{"compound": "GeAsSe", "space_group": "Pnna", "system": "H on Se's site", "method": "r²SCAN+rVV10 with HSE06 band edges", "remark": "this method missed its lab check", "(+1/0) defect level above the top of the valence band [eV]": 0.97, "(+1/0) defect level below the bottom of the conduction band [eV]": 1.30, "(0/-1) defect level above the top of the valence band [eV]": 1.26, "(0/-1) defect level below the bottom of the conduction band [eV]": 1.01}
{"compound": "N on O's site in amorphous In-Ga oxide (In:Ga = 1:2)", "system": "at an O site originally bonded to Ga at 1.90 Å, Ga at 1.90 Å, Ga at 1.97 Å, In at 2.54 Å", "method": "r2SCAN meta-GGA", "remark": "a learned potential made the glass; not checked against measurements, and a related check on crystals missed; one site in one model", "(+1/-1) defect level above the top of the valence band [eV]": 0.68}
{"compound": "sapphire (Al2O3)", "system": "gallium substitutional on aluminum, N↑ − N↓ equivalent to 1 μB at q = +1 and 0 μB at q = 0", "method": "HISS", "remark": "this method missed its lab check", "(+1/0) defect level above the top of the valence band [eV]": 0.63, "(+1/0) defect level below the bottom of the conduction band [eV]": 8.82}
{"compound": "m-HfO2", "system": "tungsten at an interstitial site", "method": "DD-RSH-CAM", "remark": "a lower state may be missing; spin-orbit coupling matters here, and is left out; less sure for a partly filled d or f shell; an unsure finite-size correction; this method missed its lab check", "(+6/+5) defect level above the top of the valence band [eV]": 1.52, "(+6/+5) defect level below the bottom of the conduction band [eV]": 5.26}
{"compound": "zircon-type HfSiO4", "system": "yttrium substitutional on hafnium, lowest-energy structure taken separately for each charge", "method": "HSE06 hybrid DFT", "remark": "not checked against measurements", "(0/-1) defect level above the top of the valence band [eV]": 0.31, "pressure dependence of the (0/-1) level above EV, d(ET − EV)/dP [meV/GPa]": -5, "pressure coefficient of EC − ε(0/-1) [meV/GPa]": 30}
{"compound": "Fe on Mo's site in free-standing monolayer 2H-MoTe2", "method": "HSE06 hybrid DFT", "remark": "the defect holds the carrier little better than the perfect sheet does; such values missed their lab check", "(-1/-2) defect level above the top of the valence band [eV]": 1.77, "(-1/-2) defect level below the bottom of the conduction band [eV]": -0.20, "defect level ε(-1/-2) with respect to the vacuum level [eV]": -3.45}
{"compound": "substrate-free 1L-InSe with one adsorbed Hf atom", "method": "HSE06 hybrid DFT", "remark": "such values missed their lab check", "(+2/+1) defect level above the top of the valence band [eV]": 0.53, "(+2/+1) defect level below the bottom of the conduction band [eV]": 1.74, "defect level ε(+2/+1) with respect to the vacuum level [eV]": -5.91}
{"compound": "Ga substitutional at the W site of freestanding single-layer 2H-WS2", "method": "r²SCAN+rVV10", "remark": "such values missed their lab check", "(+1/0) defect level above the top of the valence band [eV]": -0.03, "(+1/0) defect level below the bottom of the conduction band [eV]": 2.01, "defect level ε(+1/0) with respect to the vacuum level [eV]": -5.98, "(0/-1) defect level above the top of the valence band [eV]": 1.16, "(0/-1) defect level below the bottom of the conduction band [eV]": 0.81, "defect level ε(0/-1) with respect to the vacuum level [eV]": -4.79}
{"compound": "wurtzite GaN", "space_group": "P63mc", "system": "Re on Ga's site, net spin 1 μB at charge +1 and 0 μB at charge 0", "method": "DD-r²SCAN", "(+1/0) defect level above the top of the valence band [eV]": 3.12, "(+1/0) defect level below the bottom of the conduction band [eV]": 0.57}
{"compound": "zinc-blende GaP", "space_group": "F-43m", "system": "interstitial C", "method": "r²SCAN with HSE06 band edges", "remark": "a lower state may be missing", "(+1/0) defect level above the top of the valence band [eV]": 0.94, "(+1/0) defect level below the bottom of the conduction band [eV]": 1.32, "(0/-1) defect level above the top of the valence band [eV]": 1.47, "(0/-1) defect level below the bottom of the conduction band [eV]": 0.79}
{"compound": "TiZrPb2O6", "space_group": "R3m, no. 160", "system": "molybdenum at an interstitial site", "method": "DD-RSH-CAM", "remark": "a lower state may be missing; less sure for a partly filled d or f shell; this method missed its lab check", "(+1/0) defect level above the top of the valence band [eV]": 3.52, "(+1/0) defect level below the bottom of the conduction band [eV]": 0.87}
{"compound": "diamond-cubic Ge", "system": "titanium at an interstitial site, lowest-energy structure taken separately for each charge", "method": "r2SCAN meta-GGA", "remark": "one charge would lose its carrier to a band", "(+2/+1) defect level above the top of the valence band [eV]": -0.04, "pressure dependence of the (+2/+1) level above EV, d(ET − EV)/dP [meV/GPa]": -17, "pressure coefficient of EC − ε(+2/+1) [meV/GPa]": 63}
{"compound": "bixbyite In2O3", "space_group": "Ia-3", "system": "Cu on In's site, in its lowest form at each charge", "method": "HSE06 hybrid DFT", "remark": "the spin is unsure; not checked against measurements", "(+1/0) defect level above the top of the valence band [eV]": 0.30, "pressure dependence of the (+1/0) level above EV, d(ET − EV)/dP [meV/GPa]": -13, "pressure coefficient of EC − ε(+1/0) [meV/GPa]": 50}
{"compound": "CaF2", "space_group": "Fm-3m, no. 225", "system": "oxygen substitutional on fluorine, lowest-energy structure taken separately for each charge", "method": "HSE06 hybrid DFT", "remark": "a doubtful state; not checked against measurements", "(+1/0) defect level above the top of the valence band [eV]": 2.21, "pressure dependence of the (+1/0) level above EV, d(ET − EV)/dP [meV/GPa]": -34, "pressure coefficient of EC − ε(+1/0) [meV/GPa]": 110}
{"compound": "C substituting for S in free-standing monolayer 1T-HfS2", "method": "rev-vdW-DF2", "remark": "the same atoms are lower as another defect; one charge is never the lowest in HSE06 (negative U); such values missed their lab check", "(0/-1) defect level above the top of the valence band [eV]": 0.77, "(0/-1) defect level below the bottom of the conduction band [eV]": 0.45, "defect level ε(0/-1) with respect to the vacuum level [eV]": -5.74}
{"compound": "orthorhombic Sb2Se3", "space_group": "Pnma", "system": "P on Sb's site, on the 4c site with 6 Se neighbours at a mean 2.95 Å", "method": "HSE06 hybrid DFT", "remark": "a charge may not be stable", "(0/-2) defect level above the top of the valence band [eV]": 1.31, "(0/-2) defect level below the bottom of the conduction band [eV]": 0.15}
{"compound": "alpha-quartz SiO2", "system": "bismuth substitutional on silicon", "method": "DD-RSH-CAM", "remark": "spin-orbit coupling matters here, and is left out; the host's gap may be too wide; this method missed its lab check", "(+1/0) defect level above the top of the valence band [eV]": 4.40, "(+1/0) defect level below the bottom of the conduction band [eV]": 6.52, "(0/-1) defect level above the top of the valence band [eV]": 5.12, "(0/-1) defect level below the bottom of the conduction band [eV]": 5.80, "(-1/-3) defect level above the top of the valence band [eV]": 9.93, "(-1/-3) defect level below the bottom of the conduction band [eV]": 1.00}
{"compound": "rutile SnO2", "space_group": "P42/mnm", "system": "Na on Sn's site", "method": "r²SCAN with HSE06 band edges + a polaron self-interaction correction", "remark": "an unsure finite-size correction; the host's gap may be too narrow; the carriers probably lie mostly on the host's atoms", "(-2/-3) defect level above the top of the valence band [eV]": 2.10, "(-2/-3) defect level below the bottom of the conduction band [eV]": 0.75}
{"compound": "β-SiC", "system": "vacancy on the silicon sublattice, total spin moment of 2 μB in the 0 charge state and 3 μB in the -1 charge state, with a metastable structure in the 0 charge state", "method": "DD-r²SCAN", "remark": "may be a broken-symmetry spin state", "(0/-1) defect level above the top of the valence band [eV]": 1.53, "(0/-1) defect level below the bottom of the conduction band [eV]": 1.07}
{"compound": "extra Al atom in PSG with P:Si = 1:8", "system": "averaged over the lowest-energy site in each cell", "method": "r2SCAN meta-GGA", "remark": "not checked against measurements; the glass is a bond-switching model; charge or spin leaves the guest in some cells", "(+1/0) defect level above the top of the valence band [eV]": 3.18}
{"compound": "N_O in a-InGaZnO4 (cooling rate 270 K/ps)", "system": "on O site, pre-defect bond distances to Ga/In/In = 1.82/2.14/2.32 Å", "method": "HSE06 hybrid DFT", "remark": "a learned potential made the glass; not checked against measurements, and a related check on crystals missed; one site in one model", "(+1/-1) defect level above the top of the valence band [eV]": 1.86}
{"compound": "Te substitutional at the W site of freestanding single-layer 2H-WTe2", "method": "rev-vdW-DF2", "remark": "such values missed their lab check", "(-1/-2) defect level above the top of the valence band [eV]": 1.30, "(-1/-2) defect level below the bottom of the conduction band [eV]": -0.20, "defect level ε(-1/-2) with respect to the vacuum level [eV]": -3.60}
{"compound": "wurtzite AlN", "system": "antimony substitutional on aluminum", "method": "r²SCAN with HSE06 band edges", "remark": "an unsure finite-size correction; a charge may not be stable; the host's gap may be too narrow", "(+2/+1) defect level above the top of the valence band [eV]": 3.17, "(+2/+1) defect level below the bottom of the conduction band [eV]": 2.42}
{"compound": "beta-Si3N4", "system": "silver substitutional on silicon, N↑ − N↓ equivalent to 2 μB at q = -1 and 1 μB at q = -2", "method": "HSE06 hybrid DFT", "(-1/-2) defect level above the top of the valence band [eV]": 1.89, "(-1/-2) defect level below the bottom of the conduction band [eV]": 3.88}